Calculated properties

crystal, space group, case, functional, remark, energy of formation [eV]
In5AsSb4, Cm, "neutral In-on-Sb antisite (site 3 of 4), 30-atom cell, from the pure elements", DFT (LDA), doubtful: it includes the strain energy of another functional's geometry, 1.29
tetragonal CoPd9Cu2, "P4/mmm, #123", "neutral H in an interstitial position (H_{i}), relative to the pure elements, supercell of 48 atoms", r2SCAN+rVV10, not the ground state, 0.01
trigonal Zr4Sb2AsP, "P-3m1, #164", "neutral Zr vacancy (V_{Zr}) (3-fold site), relative to the pure elements, supercell of 32 atoms", r2SCAN+SOC, doubtful: it includes the strain energy of another functional's geometry, 3.74
monoclinic In5AlP3Sb3, "Cm, #8", "neutral P vacancy (V_{P}) (site 2 of 3), relative to the pure elements, supercell of 36 atoms", DFT (r2SCAN), doubtful, 2.16
hexagonal Mg2RhSi, "P6_3/mmc, #194", "neutral Rh vacancy (V_{Rh}), relative to the pure elements, supercell of 32 atoms", DFT (r2SCAN), doubtful, 3.77
tetragonal TiRh2Si, "I4/mmm, #139", "neutral Si-on-Rh antisite defect (Si_{Rh}), relative to the pure elements, supercell of 32 atoms", r2SCAN+SOC, doubtful: it includes the strain energy of another functional's geometry, 2.61
orthorhombic TiCo6Al5, "Cmmm, #65", "neutral Al vacancy (V_{Al}) (site 2 of 3), relative to the pure elements, supercell of 36 atoms", MACE-MPA-0 (machine-learned potential), -, 3.27
Fe4CoAl, P4/mmm, "neutral Al-on-Fe antisite (14-fold site), 24-atom cell, from the pure elements", DFT (r2SCAN), -, -0.10
LuWO4Cl, P-1, "neutral Lu vacancy, 42-atom cell, from the pure elements", DFT (r2SCAN), doubtful: it includes the strain energy of another functional's geometry, 13.75
triclinic Cs2GeSe4, "P-1, #2", "neutral Cs vacancy (V_{Cs}) (site 2 of 2), relative to the pure elements, supercell of 28 atoms", optB86b-vdW, doubtful: it includes the strain energy of another functional's geometry, 3.84
cubic CdO (cadmium oxide), "Pm-3n, #223", "neutral O vacancy (V_{O}), supercell of 24 atoms, under cadmium-rich conditions", DFT (r2SCAN), -, 0.56
orthorhombic Ta5Nb6Pd, "Immm, #71", "neutral Nb vacancy (V_{Nb}) (next to 1 Pd and 7 Ta), relative to the pure elements, supercell of 24 atoms", r2SCAN+D3(BJ), -, 3.62
tetragonal SrMg2Rh2, "P4/mbm, #127", "neutral Sr vacancy (V_{Sr}), relative to the pure elements, supercell of 30 atoms", SOGGA, doubtful: it includes the strain energy of another functional's geometry, 1.43
hexagonal ScOsGe, "P-62m, #189", "neutral H in an interstitial position (H_{i}), relative to the pure elements, supercell of 27 atoms", DFT-PBEsol, -, 0.03
rhombohedral Pt4Ag, "R-3m, #166", "neutral Pt vacancy (V_{Pt}) (next to 12 Pt), supercell of 35 atoms, under silver-rich conditions", PET-OMat-S (machine-learned potential), -, 0.59
orthorhombic In3AlAs2Sb2, "Pmm2, #25", "neutral Al vacancy (V_{Al}), relative to the pure elements, supercell of 32 atoms", TM, doubtful: it includes the strain energy of another functional's geometry, 2.50